Computed values

With DFT-r2SCAN, we obtain for Zn₂SnO₄ (P₄₁₂₂) doped to 3.1×10²¹ cm⁻³ with Ta on the Sn sublattice (25% of sites) (neutral dopants on a regular lattice, r2SCAN cell of the dopant-free crystal, SOC off) (remark: not checked against measurements) a centroid of the second-lowest Ta d resonance in the conduction band, measured from the valence band maximum of 4.51 eV, a bottom of the second-lowest tantalum d level in the conduction band above the valence band edge of 4.00 eV, an upper edge of the second-lowest tantalum d level in the conduction band above the valence-band maximum of 5.07 eV, an occupancy of the second-lowest-energy Ta d-like state in the CB of 0.0 % and a Ta weight of the second-lowest Ta d level in the CB of 64 %.